crystal & space group & case & method & result \\
\hline
trigonal Au2Ca3 & P-3m1 & - & r²SCAN & density of states within about 0.2 eV of the Fermi energy 0.678 states/eV per atom; ħω_p (directional average) 3.506 eV; ħω_p,ab 3.342 eV; c-axis Drude plasma frequency 3.813 eV; direction-averaged ρλ 20.73 10⁻¹⁶ Ω m²; resistivity–mean free path product in the basal plane 22.71 10⁻¹⁶ Ω m² \\
orthorhombic PdTa2Si2 & Immm & - & r2SCAN+SOC & density of states within about 0.2 eV of the Fermi energy 0.237 states/eV per atom \\
tetragonal AgPd5 & P4/mmm & - & vdW-DF3-opt1 & density of states within about 0.2 eV of the Fermi energy 1.717 states/eV per atom \\
orthorhombic PtV2Si2 & Immm & on the lattice of V2NiSi2 & HSE06 & density of states within about 0.2 eV of the Fermi energy 0.352 states/eV per atom \\